Calculations on wolfram (W) ((110) in-plane biaxial strain of +1.5%) with DFT (PBE) yield a calculated density of 18.62 g/cm3, a mean distance to the closest neighbouring atom of 2.747 angstrom, a shortest W–neighbor distance in the first coordination shell of 2.747 angstrom, a longest W–X distance (X = first-shell neighbor) of 2.798 angstrom and a perpendicular strain ε_⊥ along the (110) normal of -1.291 %. Experimentally, unstrained W (Im-3m) has a density of 19.3 g/cm³ (bulk).